Simulation summary

According to DFT (r2SCAN), orthorhombic lithium strontium orthosilicate [Ama2] has a ρ_calc of 3.54 g cm⁻³, an energy relative to competing phases of 21 meV atom⁻¹ and a cohesive energy per atom of 5.48 eV per atom.
At the DFT (LDA) level, trigonal Y₂₃Ir₂₀ [P3̄m1] shows a modulus of rigidity (G) of 52 GPa and a Young modulus of 137 GPa.